r²SCAN run on Be2Al4GeSiN8 (space group P1, No. 1) finished: net moment = 0.0 μB/atom
r²SCAN+U run on Ca2La2Cu3O8 (space group I4/mmm, No. 139) finished: net moment = 0.0 μB/atom
r²SCANh run on InWN3 (space group Cmme, No. 67) finished: net moment = 0.0 μB/atom
r²SCAN+rVV10 run on Be2TeSe (space group P4/nmm) finished: net moment = 0.0 μB/atom
r²SCAN run on Sc2TiPt3 (space group Immm, No. 71) finished: net moment = 0.0 μB/atom
r²SCAN+rVV10 run on YAg3Sb2 (space group P4/nmm) finished: net moment = 0.0 μB/atom
r²SCAN run on WCu3 (space group Fm-3m, No. 225) finished: net moment = 0.0 μB/atom
r²SCAN run on NaSbO(O2) (space group C2/m) finished: net moment = 0.0 μB/atom
r²SCAN run on NaFe2Al2H12 (space group P-4m2, No. 115) finished: net moment = 0.2 μB/atom
r²SCAN+U+rVV10 run on Ni2PdSnO5 (space group Pm) finished: net moment = 0.0 μB/atom
r²SCAN+U run on FeZrO4 (space group I4/mcm) finished: net moment = 0.0 μB/atom
r²SCAN run on Pt2GaB2 (space group C2/m) finished: net moment = 0.0 μB/atom